Compound, System, Method, Remark, Result
ferromagnetic Ni(111) with subsurface interstitial H, "2.1 H atoms/nm², most stable site 2.15 to 4.3 Å deep", r2SCAN+rVV10 on rescaled rev-vdW-DF2 geometries, -, H solution energy relative to half a gas-phase H2 molecule (negative if exothermic) 0.16 eV
subsurface interstitial O under the Mo/Si-terminated tetragonal MoSi2(110) surface, "1.9 O atoms/nm², most stable site 2.15 to 4.3 Å deep", BEEF-vdW on rescaled rev-vdW-DF2 geometries, the same calculation in rev-vdW-DF2 missed its lab check on pure metals, "E_abs (O reference: H2O(g) − H2(g), exothermic if < 0) 3.20 eV; energy relative to the adsorbed state O* 4.12 eV"
B at a subsurface interstitial site of Cu(110), "1.8 B atoms/nm², most stable site up to 2.15 Å deep", RPBE on rescaled rev-vdW-DF2 geometries, the same calculation in rev-vdW-DF2 missed its lab check on pure metals; a host atom moved far off its site, reaction energy ΔE for BH3(g) → absorbed B + 3/2 H2(g) (ΔE < 0 exothermic) 0.36 eV; energy relative to the adsorbed state B* -0.01 eV
interstitial C beneath the TiN(100) surface, "1.4 C atoms/nm², most stable site up to 2.15 Å deep", RPBE on rescaled rev-vdW-DF2 geometries, the same calculation in rev-vdW-DF2 missed its lab check on pure metals; a host atom moved far off its site, energy of absorption of carbon with respect to gaseous CH4 minus 2 H2 (negative when exothermic) 2.82 eV
F at a subsurface interstitial site of Ti(0001), "1.9 F atoms/nm², most stable site 2.15 to 4.3 Å deep", RPBE on rescaled rev-vdW-DF2 geometries, "the same calculation in rev-vdW-DF2 missed its lab check on pure metals; magnetic, but relaxed without spin", absorption energy E_abs of F referenced to HF(g) − 1/2 H2(g) (negative when exothermic) -0.64 eV; energy relative to the adsorbed state F* 1.95 eV
subsurface interstitial S under the Mo(111) surface, "1.9 S atoms/nm², most stable site 2.15 to 4.3 Å deep", rev-vdW-DF2, "this method missed its lab check on pure metals; metastable, as a structure with a displaced host atom lies over 1 eV lower", "E_abs (S reference: H2S(g) − H2(g), exothermic if < 0) 3.20 eV; energy relative to the adsorbed state S* 5.99 eV"
N absorbed interstitially just beneath the TiSi(210) surface with Si/Ti termination, "axes b < c < a, 1.0 N atoms/nm², most stable site up to 2.15 Å deep", r2SCAN+rVV10 on rescaled rev-vdW-DF2 geometries, the same calculation in rev-vdW-DF2 missed its lab check on pure metals, reaction energy ΔE for NH3(g) → absorbed N + 3/2 H2(g) (ΔE < 0 exothermic) 0.32 eV; energy relative to the adsorbed state N* 0.61 eV
C absorbed interstitially just beneath the RuAl(110) surface with Al/Ru termination, "1.3 C atoms/nm², most stable site up to 2.15 Å deep", r2SCAN+rVV10 on rescaled rev-vdW-DF2 geometries, the same calculation in rev-vdW-DF2 missed its lab check on pure metals; the slab may have a lower magnetic state, energy of absorption of carbon with respect to gaseous CH4 minus 2 H2 (negative when exothermic) 2.11 eV; energy relative to the adsorbed state C* 0.79 eV
subsurface interstitial Cl under the Si-terminated NbSi2(10-12) surface, "1.0 Cl atoms/nm², most stable site 2.15 to 4.3 Å deep", RPBE on rescaled rev-vdW-DF2 geometries, "the same calculation in rev-vdW-DF2 missed its lab check on pure metals; metastable, as a structure with a displaced host atom lies over 1 eV lower", absorption energy E_abs of Cl referenced to HCl(g) − 1/2 H2(g) (negative when exothermic) 6.60 eV
subsurface interstitial Si under the Al-terminated θ-CuAl2(001) surface, "1.4 Si atoms/nm², most stable site 2.15 to 5 Å deep", RPBE on rescaled rev-vdW-DF2 geometries, "the same calculation in rev-vdW-DF2 missed its lab check on pure metals; metastable, as a structure with a displaced host atom lies lower", "absorption energy (Si taken from solid Si, negative if exothermic) 1.72 eV; energy relative to the adsorbed state Si* 1.75 eV"
B at a subsurface interstitial site of Ir(100), "1.7 B atoms/nm², most stable site up to 2.15 Å deep", rev-vdW-DF2, "this method missed its lab check on pure metals; the real surface reconstructs, unlike this one; a host atom moved far off its site", reaction energy ΔE for BH3(g) → absorbed B + 3/2 H2(g) (ΔE < 0 exothermic) -0.47 eV; energy relative to the adsorbed state B* 2.00 eV
S at a subsurface interstitial site of W(110), "1.8 S atoms/nm², most stable site 2.15 to 4.3 Å deep", RPBE on rescaled rev-vdW-DF2 geometries, "the same calculation in rev-vdW-DF2 missed its lab check on pure metals; metastable, as a structure with a displaced host atom lies over 1 eV lower", "E_abs (S reference: H2S(g) − H2(g), exothermic if < 0) 6.52 eV; energy relative to the adsorbed state S* 9.18 eV"